Simulation summary

Q: What does HSE06 + spin-orbit coupling give for electrons in the conduction band of In2Cu2SeS3 (C2, no. 5)?
A: The Seebeck coefficient S at T = 300 K and doping concentration 1e+18 cm⁻³ is -237 μV K⁻¹, the Seebeck coefficient S at T = 300 K and doping concentration 1e+19 cm⁻³ is -86 μV K⁻¹ and the Seebeck coefficient S at T = 300 K and doping concentration 1e+20 cm⁻³ is -25 μV K⁻¹.

Q: What does HSE06 + spin-orbit coupling give for holes in CuAu-ordered CuInS2 (P-4m2)?
A: The Seebeck coefficient S at T = 300 K and doping concentration 1e+18 cm⁻³ is 584 μV K⁻¹, the Seebeck coefficient S at T = 300 K and doping concentration 1e+19 cm⁻³ is 388 μV K⁻¹, the Seebeck coefficient S at T = 300 K and doping concentration 1e+20 cm⁻³ is 205 μV K⁻¹ and the Seebeck coefficient S at T = 300 K and doping concentration 1e+21 cm⁻³ is 65 μV K⁻¹.

Q: What does r²SCAN + spin-orbit coupling give for electrons in the conduction band of thallium tetrafluoroaluminate (TlAlF4) (I4/mcm, no. 140)?
A: The Seebeck coefficient S at T = 300 K and doping concentration 1e+18 cm⁻³ is -547 μV K⁻¹, the Seebeck coefficient S at T = 300 K and doping concentration 1e+19 cm⁻³ is -350 μV K⁻¹, the Seebeck coefficient S at T = 300 K and doping concentration 1e+20 cm⁻³ is -167 μV K⁻¹ and the Seebeck coefficient S at T = 300 K and doping concentration 1e+21 cm⁻³ is -54 μV K⁻¹.

Q: What does r²SCAN + spin-orbit coupling give for p-type carriers in Mg3BO6H3 (P63/m, no. 176) (remark: The holes are so heavy that they may hop rather than move in bands, which the calculation assumes)?
A: The Seebeck coefficient S at T = 300 K and doping concentration 1e+18 cm⁻³ is 887 μV K⁻¹, the Seebeck coefficient S at T = 300 K and doping concentration 1e+19 cm⁻³ is 688 μV K⁻¹, the Seebeck coefficient S at T = 300 K and doping concentration 1e+20 cm⁻³ is 490 μV K⁻¹ and the Seebeck coefficient S at T = 300 K and doping concentration 1e+21 cm⁻³ is 291 μV K⁻¹.

Task: estimate the r²SCAN + spin-orbit coupling result for p-type carriers in stephanite (Ag5SbS4) (remark: The undoped crystal's own electrons and holes change the coefficient by 10 μV/K or more up to 10¹⁸ per cm³ at 900 K, and the second set's often at heavier doping and lower temperature too. Those values hang on the gap, and on giving electrons and holes the same relaxation time. r2SCAN usually makes a gap too narrow. HSE06 gives these bands a gap of 1.54 eV).
Answer: Seebeck coefficient S at T = 300 K and doping concentration 1e+18 cm⁻³ 598 μV K⁻¹, Seebeck coefficient S at T = 300 K and doping concentration 1e+19 cm⁻³ 402 μV K⁻¹, Seebeck coefficient S at T = 300 K and doping concentration 1e+20 cm⁻³ 222 μV K⁻¹ and Seebeck coefficient S at T = 300 K and doping concentration 1e+21 cm⁻³ 63 μV K⁻¹

Q: What does r²SCAN + spin-orbit coupling give for p-type carriers in lanthanum zinc palladium oxide (La2ZnPdO6) (P21/c, no. 14)?
A: The Seebeck coefficient S at T = 300 K and doping concentration 1e+18 cm⁻³ is 649 μV K⁻¹, the Seebeck coefficient S at T = 300 K and doping concentration 1e+19 cm⁻³ is 452 μV K⁻¹, the Seebeck coefficient S at T = 300 K and doping concentration 1e+20 cm⁻³ is 264 μV K⁻¹ and the Seebeck coefficient S at T = 300 K and doping concentration 1e+21 cm⁻³ is 125 μV K⁻¹.

Q: What does r²SCAN + spin-orbit coupling give for electrons in the conduction band of bismuth aluminum bromide (BiAlBr6) (P-1, no. 2)?
A: The Seebeck coefficient S at T = 300 K and doping concentration 1e+18 cm⁻³ is -607 μV K⁻¹, the Seebeck coefficient S at T = 300 K and doping concentration 1e+19 cm⁻³ is -409 μV K⁻¹, the Seebeck coefficient S at T = 300 K and doping concentration 1e+20 cm⁻³ is -217 μV K⁻¹ and the Seebeck coefficient S at T = 300 K and doping concentration 1e+21 cm⁻³ is -42 μV K⁻¹.

Task: estimate the r²SCAN + spin-orbit coupling result for p-type carriers in Cd2TeS (I-42d, no. 122).
Answer: Seebeck coefficient S at T = 300 K and doping concentration 1e+18 cm⁻³ 445 μV K⁻¹, Seebeck coefficient S at T = 300 K and doping concentration 1e+19 cm⁻³ 261 μV K⁻¹, Seebeck coefficient S at T = 300 K and doping concentration 1e+20 cm⁻³ 131 μV K⁻¹ and Seebeck coefficient S at T = 300 K and doping concentration 1e+21 cm⁻³ 47 μV K⁻¹

Q: What does r²SCAN + spin-orbit coupling give for p-type carriers in barium phosphide (BaP10) (Cmc21, no. 36)?
A: The Seebeck coefficient S at T = 300 K and doping concentration 1e+18 cm⁻³ is 554 μV K⁻¹, the Seebeck coefficient S at T = 300 K and doping concentration 1e+19 cm⁻³ is 358 μV K⁻¹, the Seebeck coefficient S at T = 300 K and doping concentration 1e+20 cm⁻³ is 180 μV K⁻¹ and the Seebeck coefficient S at T = 300 K and doping concentration 1e+21 cm⁻³ is 48 μV K⁻¹.

Q: What does HSE06 + spin-orbit coupling give for p-type carriers in tantalum diarsenide (TaAs2) (C2/m, no. 12)?
A: The Seebeck coefficient S at T = 300 K and doping concentration 1e+18 cm⁻³ is -12 μV K⁻¹, the Seebeck coefficient S at T = 300 K and doping concentration 1e+19 cm⁻³ is 2 μV K⁻¹, the Seebeck coefficient S at T = 300 K and doping concentration 1e+20 cm⁻³ is 83 μV K⁻¹ and the Seebeck coefficient S at T = 300 K and doping concentration 1e+21 cm⁻³ is 30 μV K⁻¹.

Q: What does r²SCAN + spin-orbit coupling give for electrons in the conduction band of AlZnON (Pmc21, no. 26)?
A: The Seebeck coefficient S at T = 300 K and doping concentration 1e+18 cm⁻³ is -330 μV K⁻¹, the Seebeck coefficient S at T = 300 K and doping concentration 1e+19 cm⁻³ is -149 μV K⁻¹ and the Seebeck coefficient S at T = 300 K and doping concentration 1e+20 cm⁻³ is -40 μV K⁻¹.

Task: estimate the r²SCAN + spin-orbit coupling result for p-type carriers in AuSiAs (C2, no. 5) (remark: The undoped crystal's own electrons and holes change the coefficient by 10 μV/K or more up to 10¹⁸ per cm³ at 600 K and up to 10¹⁹ at 900 K, and the second set's often at heavier doping and lower temperature too. Those values hang on the gap, and on giving electrons and holes the same relaxation time. r2SCAN usually makes a gap too narrow. HSE06 gives these bands a gap of 0.78 eV).
Answer: Seebeck coefficient S at T = 300 K and doping concentration 1e+18 cm⁻³ 456 μV K⁻¹, Seebeck coefficient S at T = 300 K and doping concentration 1e+19 cm⁻³ 269 μV K⁻¹, Seebeck coefficient S at T = 300 K and doping concentration 1e+20 cm⁻³ 130 μV K⁻¹ and Seebeck coefficient S at T = 300 K and doping concentration 1e+21 cm⁻³ 47 μV K⁻¹

Q: What does r²SCAN + spin-orbit coupling give for electrons in the conduction band of TiBa2Se3S (Immm, no. 71) (remark: The undoped crystal's own electrons and holes change the coefficient by 10 μV/K or more up to 10¹⁹ per cm³ at 300 K, up to 10²⁰ at 600 K and up to 10²⁰ at 900 K, and the second set's often at heavier doping and lower temperature too. Those values hang on the gap, and on giving electrons and holes the same relaxation time. r2SCAN usually makes a gap too narrow. HSE06 gives these bands a gap of 0.36 eV)?
A: The Seebeck coefficient S at T = 300 K and doping concentration 1e+18 cm⁻³ is -54 μV K⁻¹, the Seebeck coefficient S at T = 300 K and doping concentration 1e+19 cm⁻³ is -76 μV K⁻¹ and the Seebeck coefficient S at T = 300 K and doping concentration 1e+20 cm⁻³ is -49 μV K⁻¹.

Task: estimate the r²SCAN + spin-orbit coupling result for holes in LaScGe2O7 (C2).
Answer: Seebeck coefficient S at T = 300 K and doping concentration 1e+18 cm⁻³ 685 μV K⁻¹, Seebeck coefficient S at T = 300 K and doping concentration 1e+19 cm⁻³ 487 μV K⁻¹, Seebeck coefficient S at T = 300 K and doping concentration 1e+20 cm⁻³ 293 μV K⁻¹ and Seebeck coefficient S at T = 300 K and doping concentration 1e+21 cm⁻³ 125 μV K⁻¹

Task: estimate the HSE06 + spin-orbit coupling result for p-type carriers in mercury cadmium telluride (HgCdTe2) (Pmn21, no. 31).
Answer: Seebeck coefficient S at T = 300 K and doping concentration 1e+18 cm⁻³ 401 μV K⁻¹, Seebeck coefficient S at T = 300 K and doping concentration 1e+19 cm⁻³ 227 μV K⁻¹, Seebeck coefficient S at T = 300 K and doping concentration 1e+20 cm⁻³ 99 μV K⁻¹ and Seebeck coefficient S at T = 300 K and doping concentration 1e+21 cm⁻³ 25 μV K⁻¹

Task: estimate the r²SCAN + spin-orbit coupling result for electrons in the conduction band of sodium cadmium sulfate (Na2Cd(SO4)2) (C2/c, no. 15).
Answer: Seebeck coefficient S at T = 300 K and doping concentration 1e+18 cm⁻³ -421 μV K⁻¹, Seebeck coefficient S at T = 300 K and doping concentration 1e+19 cm⁻³ -229 μV K⁻¹ and Seebeck coefficient S at T = 300 K and doping concentration 1e+20 cm⁻³ -77 μV K⁻¹